{"compound": "Si2C", "space_group": "C2221", "system": "(010) surface, 7.3 Å film", "method": "DFT (PBE)", "average nearest-neighbor distance [Å]": 1.861, "extent of the slab's atomic coordinates along the surface normal [Å]": 6.142, "shortest interatomic distance d_min [Å]": 1.809}
{"compound": "orthorhombic PtSi", "system": "(001) face, 9.0 Å thick film", "method": "DFT (PBE)", "average nearest-neighbor distance [Å]": 2.414, "extent of the slab's atomic coordinates along the surface normal [Å]": 7.991, "shortest interatomic distance d_min [Å]": 2.386}
{"compound": "In2GaAs3", "space_group": "P3m1", "system": "(11-20) face, 6.4 Å thick film", "method": "DFT (PBE)", "average nearest-neighbor distance [Å]": 2.574, "extent of the slab's atomic coordinates along the surface normal [Å]": 4.908, "shortest interatomic distance d_min [Å]": 2.466}
{"compound": "Fe2SeTe", "space_group": "P-6m2", "system": "(11-20) surface, 5.8 Å film", "method": "DFT (PBEsol)", "average nearest-neighbor distance [Å]": 2.382, "extent of the slab's atomic coordinates along the surface normal [Å]": 4.165, "shortest interatomic distance d_min [Å]": 2.319}
{"compound": "MnAu2", "space_group": "I4/mmm", "system": "(001) surface, 8.7 Å film", "method": "DFT (PBEsol)", "average nearest-neighbor distance [Å]": 2.747, "extent of the slab's atomic coordinates along the surface normal [Å]": 7.189, "shortest interatomic distance d_min [Å]": 2.727}
{"compound": "rock-salt LaS", "space_group": "Fm-3m", "system": "(001) surface, 11.6 Å film", "method": "DFT (PBEsol)", "average nearest-neighbor distance [Å]": 2.840, "extent of the slab's atomic coordinates along the surface normal [Å]": 8.909, "shortest interatomic distance d_min [Å]": 2.780}
{"compound": "MnP-type ZrTe", "system": "(001) face, 7.0 Å thick film", "method": "DFT (PBE)", "average nearest-neighbor distance [Å]": 2.897, "extent of the slab's atomic coordinates along the surface normal [Å]": 5.875, "shortest interatomic distance d_min [Å]": 2.877}
{"compound": "HfTiSi2", "space_group": "Pmc21", "system": "(110) face, 9.0 Å thick film", "method": "DFT (PBE)", "average nearest-neighbor distance [Å]": 2.505, "extent of the slab's atomic coordinates along the surface normal [Å]": 7.779, "shortest interatomic distance d_min [Å]": 2.367}
{"compound": "Li2O", "space_group": "Fm-3m", "system": "(111) face, 21.4 Å thick film", "method": "DFT (PBE)", "average nearest-neighbor distance [Å]": 2.001, "extent of the slab's atomic coordinates along the surface normal [Å]": 19.99, "shortest interatomic distance d_min [Å]": 1.988}
{"compound": "MgNb2O5", "space_group": "Cmcm", "system": "(001) face, 9.8 Å thick film", "method": "DFT (PBEsol)", "average nearest-neighbor distance [Å]": 1.923, "extent of the slab's atomic coordinates along the surface normal [Å]": 8.198, "shortest interatomic distance d_min [Å]": 1.793}
{"compound": "gamma-InSe", "system": "freestanding sheet, 2-layer slab", "method": "PBE+D3(BJ)", "average nearest-neighbor distance [Å]": 2.662, "geometric thickness (center to center of the outermost atoms) [Å]": 13.70, "average spacing between adjacent layers [Å]": 8.322}
{"compound": "LuNiZnIn", "space_group": "F-43m", "system": "(110) face, 6.9 Å thick film", "method": "DFT (PBEsol)", "average nearest-neighbor distance [Å]": 2.664, "extent of the slab's atomic coordinates along the surface normal [Å]": 5.474, "shortest interatomic distance d_min [Å]": 2.595}